{"compound": "Zn2WO4", "space_group": "No. 15", "method": "PBEsol", "calculated lowest direct bandgap [eV]": 1.190}
{"compound": "Ti2Ru3Sb2", "space_group": "No. 160", "system": "(11-20) surface, 4.4 Å film", "method": "N12", "IP [eV]": 3.83}
{"compound": "Cu2CdGeSeTe3", "space_group": "No. 8", "system": "(010) surface, 12.8 Å film", "method": "PET-OMat-S (machine-learned potential)", "surface energy [J m⁻²]": 0.41}
{"compound": "copper germanium selenide", "space_group": "No. 157", "system": "neutral Se vacancy defect (next to 2 Cu and 2 Ge), 36-atom cell", "method": "r2SCAN", "density of states within about 0.4 eV of the Fermi energy [states/eV per atom]": 0.334}
{"compound": "RbCuC2", "space_group": "No. 131", "system": "Ge-on-C substitution, 1 in 16", "method": "SevenNet-l3i5 (machine-learned potential)", "substitution energy E_sub [eV]": 2.04}
{"compound": "Cs2RbInI4", "space_group": "No. 10", "system": "Mg-on-In substitution, 1 in 4", "method": "r²SCAN+D4", "net spin magnetization integrated over the cell [μB]": 1, "largest local magnetic moment (spin contribution) [μB]": 0.599}
{"compound": "ecandrewsite (zinc metatitanate)", "system": "Si-on-Zn substitution, 1 in 8", "method": "PBEsol", "net spin magnetization integrated over the cell [μB]": 2, "largest local magnetic moment (spin contribution) [μB]": 0.275}
{"compound": "CsCaP", "space_group": "No. 129", "method": "HSE06", "calculated largest Eg near the Fermi energy [eV]": 2.388, "calculated gap between the highest occupied and lowest unoccupied levels [eV]": 2.388}
{"compound": "lanthanum vanadite", "space_group": "No. 167", "system": "neutral vanadium antisite on the La site, 30-atom cell", "method": "PBEsol", "remark": "not the ground state", "density of states within about 0.4 eV of the Fermi energy [states/eV per atom]": 0.502, "spin polarization near EF [%]": 83.75, "net spin magnetization integrated over the cell [μB]": 14, "largest local magnetic moment (spin contribution) [μB]": 2.011}
{"compound": "CrMnRuSb", "space_group": "No. 216", "system": "(110) surface, 4.3 Å film", "method": "r2SCAN", "calculated band gap [eV]": 0.00}
{"compound": "ZrCuSn", "space_group": "P-6m2", "system": "(11-20) surface, 8.8 Å film", "method": "vdW-DF2", "density of states within about 0.2 eV of the Fermi energy [states/eV per atom]": 0.631}
{"compound": "keatite (silicon dioxide)", "space_group": "No. 96", "method": "PBEsol", "enthalpy of formation [eV/atom]": -2.85, "observed": "SiO2 (alpha, P3121): formation enthalpy = -910.94 kJ/mol (298 K)"}
{"compound": "Ir2In5", "space_group": "No. 15", "system": "(001) surface, 7.6 Å film", "method": "BEEF-vdW", "remark": "doubtful: it includes the strain energy of another functional's geometry", "surface energy [J m⁻²]": 0.72}
{"compound": "CaLa4Zn5", "space_group": "No. 123", "system": "(110) surface, 7.8 Å film", "method": "r²SCAN+SOC", "workfunction [eV]": 3.13}
{"compound": "AgCuGeSe3", "space_group": "No. 9", "system": "(010) surface, 12.1 Å film", "method": "HISS", "remark": "doubtful: it includes the strain energy of another functional's geometry", "surface energy [J m⁻²]": 0.33}
{"compound": "Mg4Pt2InAl", "space_group": "No. 187", "system": "(11-20) surface, 11.2 Å film", "method": "PBEsol", "workfunction [eV]": 4.29}
{"compound": "YAg8Al4", "space_group": "No. 12", "method": "optB88-vdW", "density of states within about 0.4 eV of the Fermi energy [states/eV per atom]": 0.343}
{"compound": "triclinic CaGe2O5", "system": "Ba-on-Ca substitution, 1 in 4", "method": "PBEsol", "substitution energy E_sub [eV]": 1.04}
{"compound": "lead(IV) oxide", "space_group": "No. 62", "method": "HSE06", "remark": "doubtful: the average over energy may be far from the value at the Fermi level itself, and can even change the other way", "density of states within about 0.4 eV of the Fermi energy [states/eV per atom]": 0.108}
{"compound": "CuSO4", "space_group": "P21/m", "system": "sheet, 2 layers", "method": "rVV10", "remark": "not the ground state; doubtful", "hole eff. mass (directional harmonic avg.) [m_0]": 2.142}
{"compound": "Ba2CaMoO6", "space_group": "No. 12", "system": "S-on-O substitution (4-fold site), 1 in 18", "method": "r2SCAN", "calculated largest Eg near the Fermi energy [eV]": 1.876, "calculated gap between the highest occupied and lowest unoccupied levels [eV]": 1.876}
{"compound": "YRh2B2C", "space_group": "I4/mmm", "system": "(100) surface, 9.4 Å film", "method": "r²SCAN+SOC", "workfunction [eV]": 4.22}
{"compound": "discandium carbide", "space_group": "No. 166", "system": "(11-20) surface, 13.2 Å film", "method": "HSE06", "density of states within about 0.2 eV of the Fermi energy [states/eV per atom]": 0.445}
{"compound": "Ga2Al2BAs5", "space_group": "R3m", "system": "Ge substituting for Al (site 2 of 2), 1 in 8", "method": "PET-OMAD-S (machine-learned potential)", "substitution energy E_sub [eV]": 1.08}
{"compound": "VIr2", "space_group": "No. 141", "system": "(001) surface, 5.8 Å film", "method": "r²SCAN+D3(BJ)-ATM", "density of states within about 0.2 eV of the Fermi energy [states/eV per atom]": 1.210, "spin polarization near EF [%]": 31.54, "largest local magnetic moment (spin contribution) [μB]": 1.281}
{"compound": "Sr2AuIn3", "space_group": "No. 8", "system": "(010) surface, 9.7 Å film", "method": "r²SCAN+SOC", "remark": "doubtful: it includes the strain energy of another functional's geometry", "surface energy [J m⁻²]": 0.77}
{"compound": "Ta4Nb4AsP7", "space_group": "No. 8", "system": "neutral Ta antisite on the Nb site (site 3 of 4), 32-atom cell", "method": "r2SCAN", "mean radial displacement of the defect's first coordination shell (positive outward) [angstrom]": -0.004, "displacement d_max of the most displaced host atom [angstrom]": 0.006}
{"compound": "2H-YCuO2", "space_group": "P63/mmc", "system": "W substituting for Cu, 1 in 8", "method": "HSE06", "remark": "doubtful: the run may have ended in a false, metastable or unconverged electronic or spin state", "calculated largest Eg near the Fermi energy [eV]": 0.683, "calculated gap between the highest occupied and lowest unoccupied levels [eV]": 0.000, "observed": "undoped YCuO2 (phase not stated): optical gap = 3.5 eV"}
{"compound": "W2STe3", "space_group": "P-3m1", "method": "r2SCAN", "remark": "doubtful: it includes the strain energy of another functional's geometry", "enthalpy of formation [eV/atom]": -0.23}
{"compound": "FeCoAl2", "space_group": "No. 123", "system": "Pt-on-Co substitution, 1 in 8", "method": "rev-vdW-DF2", "density of states within about 0.4 eV of the Fermi energy [states/eV per atom]": 0.785, "spin polarization near EF [%]": -22.71, "net spin magnetization integrated over the cell [μB]": 2.284, "largest local magnetic moment (spin contribution) [μB]": 0.325}
{"compound": "ZrTi4Ir", "space_group": "No. 12", "system": "(100) surface, 12.1 Å film", "method": "HSE03", "workfunction [eV]": 3.48}
{"compound": "Pt3Pd", "space_group": "No. 194", "system": "(0001) surface, 4.6 Å film", "method": "HISS", "calculated band gap [eV]": 0.00}